{"compound": "SnGe4SSe4", "space_group": "Cm, No. 8", "method": "GGA-PBEsol", "lattice constant a [Å]": 6.823, "lattice constant b [Å]": 3.939, "lattice constant c [Å]": 16.73}
{"compound": "shcherbinaite (V2O5)", "system": "Ga_V center, on 1 of 8 sublattice sites", "method": "r²SCAN", "lattice constant a [Å]": 3.548, "lattice constant b [Å]": 11.73, "lattice constant c [Å]": 4.174, "mean distance from the doped site to its 5 nearest neighbours [Å]": 1.927}
{"compound": "Al5N3As2", "space_group": "C2, No. 5", "method": "HSE", "lattice constant a [Å]": 10.68, "lattice constant b [Å]": 4.862, "lattice constant c [Å]": 7.626, "density [g/cm³]": 3.812, "mean distance to the nearest neighbour [Å]": 2.017, "β of the conventional cell [°]": 134.0}
{"compound": "Cu2C3S3", "space_group": "P-1, No. 2", "system": "Si_C center (site 3 of 3), with 8.33% silicon", "method": "r²SCAN", "lattice constant a [Å]": 4.027, "lattice constant b [Å]": 7.951, "lattice constant c [Å]": 8.316, "mean distance from the doped site to its 2 nearest neighbours [Å]": 1.804, "change in volume per atom [%]": 2.226}
{"compound": "SnAgBa", "space_group": "P4/nmm, No. 129", "method": "r²SCAN", "lattice constant a [Å]": 4.948, "lattice constant c [Å]": 7.786}
{"compound": "TaCaAs2", "space_group": "R-3m, No. 166", "system": "La_Ca center, on 1 of 7 sublattice sites", "method": "r²SCAN", "lattice constant a [Å]": 3.811, "mean distance from the doped site to its 6 nearest neighbours [Å]": 2.954, "change in volume per atom [%]": 1.083}
{"compound": "Ge2S2SeTe", "space_group": "Pm, No. 6", "method": "r2SCAN+D3(BJ)", "lattice constant a [Å]": 6.285, "lattice constant b [Å]": 3.406, "lattice constant c [Å]": 6.405, "density [g/cm³]": 5.038, "mean distance to the nearest neighbour [Å]": 2.454, "mean distance from Ge to its 6 nearest neighbours [Å]": 2.564}
{"compound": "Sc2AlNbO7", "space_group": "Cm", "method": "HSE", "lattice constant a [Å]": 6.354, "lattice constant b [Å]": 8.888, "lattice constant c [Å]": 5.156, "density [g/cm³]": 3.734, "mean distance to the nearest neighbour [Å]": 1.856, "β of the conventional cell [°]": 100.6}
{"compound": "GaSrBa2", "space_group": "P4/mmm, No. 123", "method": "r²SCAN", "lattice constant a [Å]": 4.183, "lattice constant c [Å]": 10.79, "density [g/cm³]": 3.801, "mean distance to the nearest neighbour [Å]": 3.672, "shortest distance between two atoms [Å]": 3.501}
{"compound": "SnIrLu", "space_group": "P-62m, No. 189", "method": "r²SCAN", "lattice constant a [Å]": 7.471, "lattice constant c [Å]": 3.759, "density [g/cm³]": 13.32, "mean distance to the nearest neighbour [Å]": 2.816, "shortest distance between two atoms [Å]": 2.733, "experiment": "a = 7.45, c = 3.75 Å (Fe2P type)"}
{"compound": "Ni2Pd2TiHf2Sb4", "space_group": "P1, No. 1", "system": "Ag_Ni center (site 1 of 2), on 1 of 6 sublattice sites", "method": "r²SCAN", "lattice constant a [Å]": 4.128, "lattice constant b [Å]": 6.748, "lattice constant c [Å]": 7.700, "mean distance from the doped site to its 9 nearest neighbours [Å]": 2.810, "change in volume per atom [%]": 1.820}
{"compound": "Y4CSn2", "space_group": "I4/mmm, No. 139", "system": "Sb_Sn center, on 1 of 10 sublattice sites", "method": "r²SCAN", "lattice constant a [Å]": 4.795, "lattice constant c [Å]": 15.89, "mean distance from the doped site to its 9 nearest neighbours [Å]": 3.349, "change in volume per atom [%]": -0.138}